NbMo (Pm-3m)
functional: PBEsol
resistivity times mean free path, ρλ (mean over directions): 6.463 10⁻¹⁶ Ω m²

rhombohedral VSe$_2$ (vanadium diselenide) (R-3m, rhombohedral)
functional: PBE+D3(BJ)
resistivity times mean free path, ρλ (mean over directions): 16.81 10⁻¹⁶ Ω m²
resistivity times mean free path, ρλ (in the basal plane): 11.95 10⁻¹⁶ Ω m²
resistivity times mean free path, ρλ (along c): 89.76 10⁻¹⁶ Ω m²